DFT results

## Al-rich 1/2[1 -1 1](1 0 0) APB in CsCl-type OsAl
LAK + Landauer transport results
remark: the same calculation in r2SCAN missed its lab check on pure metals' clean boundaries
Sharvin-corrected specific resistance: 2.95 fΩ m²
mean probability of electron backscattering at the interface: 78.7 %
Landauer conductance divided by cross-sectional area: 0.2668 ×10¹⁵ S/m²

## isolated neutral He–Pt atom pair, lowest electronic state found, unrestricted calculation
scalar-relativistic r2SCAN results
⟨S²⟩(R = 2.4 Å): 2.00
⟨S²⟩(R = 2.6 Å): 2.00

## gas-phase reaction HfCpCl3 + cyclo[OSiH2OSiH2] → Hf(OSiH2OSiH2(cyclo[CHCHCHCHCH]))Cl3, second reactant: a molecular model of a siloxane ring of two Si; surface modeled: silica
transition-state theory with Eckart tunneling on ωB97M-V//ωB97X-D3(BJ) results
remark: not checked against measurements
log10 of the bimolecular rate constant in cm³/(molecule·s) at 100 °C (high-pressure limit): -25.3
log10 of the bimolecular rate constant in cm³/(molecule·s) at 200 °C (high-pressure limit): -23.3
log10 of the bimolecular rate constant in cm³/(molecule·s) at 300 °C (high-pressure limit): -21.9
log10 of the bimolecular rate constant in cm³/(molecule·s) at 400 °C (high-pressure limit): -20.8

## gaseous CHClBrI, name: bromochloroiodomethane
binary-encounter-Bethe (BEB) theory on Hartree-Fock orbitals with an ωB97M-V threshold results
remark: not checked against measurements
peak electron-impact total ionization cross section (TICS): 14.0 Å²
electron energy at which the ionization cross section peaks: 64 eV

## bare m-ZrO2(-111) surface, ordered monolayer of the sulfonic acid C18H38O3S (R-SO3H → RSO3* + H*, R = octadecyl, H* on a surface anion)
optB88-vdW on rev-vdW-DF2 geometries results
remark: not checked against measurements; a small difference, which magnifies errors
ΔE_rxn per additional molecule for a coverage change from 2.25 to 4.51 nm⁻² (exothermic if negative): -3.6 eV

## amorphous Al2O3 with 7.2 OH per nm², reaction acetone → C3H5O* + H* (as an enolate), 1.11 nm² cell
r2SCAN+rVV10 results
remark: not checked against measurements; one patch of a glass that a learned potential made; other bonds change too; the slab has a lower form
energy change from isolated reactants to adsorbed products, surface annealed: -0.70 eV

## isolated Ag atom on suspended defect-free single-layer h-BN, strained 2% biaxially in tension
HSE06+rVV10 on r2SCAN+rVV10 geometries results
remark: not checked against measurements
Eb for penetration through the sheet, from the landing site: 8.95 eV

## orthorhombic titanium disilicide (Fddd), Fe dopant on a Ti site (Fe_{Ti})
RPBE on r2SCAN geometries results
local magnetic moment on Fe: 0.0 μB

## dissociation of adsorbed CH2C(C)CH into adsorbed CH2CC and adsorbed CH on the Ru/Si-terminated (110) surface of CsCl-type RuSi
harmonic transition-state theory on r2SCAN+rVV10//rev-vdW-DF2 results
remark: the same calculation in rev-vdW-DF2 missed its lab check on barriers
log10 of the forward rate coefficient in s⁻¹ at 200 °C: 4.4
log10 of the forward rate coefficient in s⁻¹ at 300 °C: 6.1
log10 of the forward rate coefficient in s⁻¹ at 400 °C: 7.3
log10 of the backward rate constant in site⁻¹ s⁻¹ at 300 °C and unit coverages: 6.7

## clean Mo(110), reaction Mo(CO)6 → Mo(CO)5* + CO* at a full inhibitor layer of methanesulfonic acid (bound by MeSO3H → CH3SO3* + ½ H2; 5.9 per nm²), supercell area 1.54 nm², p_gas = 10 Pa
transition-state theory on rev-vdW-DF2//r2SCAN+rVV10 results
remark: not checked against measurements; from a constrained structure, not a true saddle; the inhibitors move aside, over an unknown barrier; with estimated vibrations
decadic logarithm of the rate coefficient in s⁻¹ for reaction out of the adsorbed state at 250 °C: -52.2

## hexagonal silicon carbide (P63mc), silicon substituting for carbon at a (0001) quadruple Shockley-type stacking fault, (4,4) in Zhdanov notation,, 4H stacking, Zhdanov indices ordered towards the Si face, total charge 0 e
HSE06 on r2SCAN geometries (VASP) results
remark: not checked against measurements
segregation energy E_seg from a cubic site in the bulk to the site nearest the stacking-fault plane (negative values indicate attraction): 0.031 eV
segregation energy at the most favorable site near the fault (relative to the bulk cubic site, negative if bound): 0.008 eV

## gas-phase oxidative addition of H2 to Ru(C6H6) to form RuH2(C6H6)
PBE0-D3(BJ)//ωB97X-D3(BJ) (ωB97X-V for some structures) results
remark: the same calculation in ωB97M-V missed its lab check on transition metals' reaction enthalpies
enthalpy of reaction at 298 K: -127.5 kJ/mol

## conversion of surface-bound Zn(C2H5)2F and RuF4 into surface-bound Ru(C2H5)F4 and Zn(C2H5)F on Ru(0001)
RPBE//rev-vdW-DF2 results
remark: this method puts whole depositions too far uphill
reaction energy with each species adsorbed separately: -0.91 eV

## substrate-free (-201) film of beta-Ga2O3 (C2/m) made up of 6 cationic layers, Miller indices referred to a 12.2 × 3.0 × 5.8 Å cell, 2×1 surface cell, 2 HF adsorbed per 45 Å² cell on each surface
r2SCAN+rVV10 results
remark: not checked against measurements; sensitive to the arrangement of H; the k-mesh can miss a band edge
average ionization potential of the two surfaces: 7.11 eV
mean electron affinity of the two faces: 3.86 eV
calculated energy band gap (counting any surface states): 3.25 eV

## gas-phase addition reaction of MoO2I2 with NH3 giving Mo(NH2O)(OH)I2
transition-state theory with Eckart tunneling on PW6B95-D3(BJ)//ωB97X-D3(BJ) results
remark: not checked against measurements; part of the path wasn't followed, so the barrier may be higher; needs a change of spin, so may be far slower; may be far slower at low pressure
log10 of the high-pressure-limit rate constant (cm³ molecule⁻¹ s⁻¹) for the triplet pathway at 100 °C: -53.5
log10 of the high-pressure-limit rate constant (cm³ molecule⁻¹ s⁻¹) for the triplet pathway at 200 °C: -45.0
log10 of the high-pressure-limit rate constant (cm³ molecule⁻¹ s⁻¹) for the triplet pathway at 300 °C: -39.5
log10 of the high-pressure-limit rate constant (cm³ molecule⁻¹ s⁻¹) for the triplet pathway at 400 °C: -35.6

## antipolar Pbca phase of ZrO2 with Ga and Nb substituted on 12.5% and 12.5% of the cation sites, respectively, fully relaxed Zr24Ga4Nb4O64 supercell, one special quasi-random structure
r2SCAN+rVV10 results
remark: not checked against measurements
smallest of the three pseudocubic lattice parameters: 4.977 Å
intermediate pseudocubic lattice parameter: 5.043 Å
max(apc, bpc, cpc): 5.201 Å

## initially unpassivated iridium (111) surface with sulfur adsorbed to an areal density of 1.3 atoms/nm², lateral cell area of 0.76 nm²
RPBE//r2SCAN+rVV10 results
remark: r2SCAN+rVV10 missed its lab check on level shifts
E_vac − EF: 5.20 eV
work function change relative to the unmodified surface: -0.16 eV

## m-Hf0.5Zr0.5O2 (space group P21/c) with substitutional Gd at 6.25% and Ce at 3.12% of cation sites plus charge-compensating vacancies at 1.56% of O sites, fully relaxed Zr15Hf14Gd2CeO63 supercell, one special quasi-random structure
PBEsol results
remark: not checked against measurements
total energy relative to the ferroelectric orthorhombic phase (Pca21): -34.4 meV per formula unit

## aqueous [Co(HO2)3(H2O)3]⁻, octahedral, quartet, ligand bound by 3 O, protonated at O ×3; ligand, in any protonation state: peroxide
ωB97M-V/SMD//B3LYP-D4 with no outer waters results
HOMO energy: -8.178 eV
LUMO energy level (E_LUMO, potentially a diffuse state): 0.827 eV
ΔE_solv (continuum model): -357.4 kJ/mol
dipole moment μ about the centre of mass: 6.28 D

## a-InZnO (In:Zn = 1:2), interstitial H (charge 0; as H on metal; nearest metals Zn at 1.7 Å, Zn at 1.8 Å, Zn at 2.9 Å, In at 3.1 Å and Zn at 3.2 Å)
LAK on r2SCAN geometries results
remark: not checked against measurements; a learned potential made the glass; this form is never the stable one in HSE06
root-mean-square width of the entire electron spin resonance spectrum arising from indium, gallium and hydrogen hyperfine interactions: 13.1 mT
standard deviation of the full EPR spectrum due to In, Ga and H hyperfine splittings excluding the largest-contributing nucleus: 9.8 mT
participation ratio P of the spin distribution (~160-atom cell, whole cell = 1): 0.061

## (0001) facet of a graphite crystal, one impact of a neutral 42 eV Ar atom, incident along the normal, aimed at a point 0.1 Å from the highest C atom, on a line that passes 0.10 Å from C at the top and 1.36 Å from C at the top, slab at 0 K
r2SCAN molecular dynamics results
remark: one trajectory, not a mean
maximum argon penetration past the outermost surface atom (negative if short of it): -0.26 Å
r_min(projectile–C) over the trajectory: 1.31 Å
peak recoil kinetic energy of any single C atom in the slab: 11.26 eV

## the gas-phase reaction Li(OiPr) → Li + OiPr
a collision-limit estimate on ωB97M-V//PBE0-D3(BJ) results
remark: not checked against measurements
log10 k∞ (s⁻¹), upper bound, 200 °C: -25.8
log10 k∞ (s⁻¹), upper bound, 300 °C: -18.4
log10 k∞ (s⁻¹), upper bound, 400 °C: -13.2

## hydrolytic cleavage of the silicon–carbon bond in Si(OH)3-CH2SiH3 (a molecular model for SiC or SiCO) by H3O⁺ in aqueous acid, dissociative reaction path, 1 M etchant, 2 added explicit waters
LC-ωPBE-D3(BJ)/SMD//B3LYP-D4 results
remark: this method missed its lab check; no saddle was found, so a constrained structure stands in for it; probably too high, as the hydronium must stay beside the bond
Gibbs energy of the second transition state relative to the separated reactants (Si-C breaks, 25 °C): 144.8 kJ/mol

## In2O3(111) (bixbyite, fluorinated, F coverage 10.1 nm⁻²), surface In atom (bonded to 4 F and 2 O; 1.3 Å below the surface's top heavy atom)
HSE06 ΔSCF on r2SCAN+rVV10 geometries results
remark: its lab check passed, but had no case like this; one of several forms of this termination
indium 3d5/2 core-electron binding energy shift (ΔCEBE) from the same level in the substrate: 1.21 eV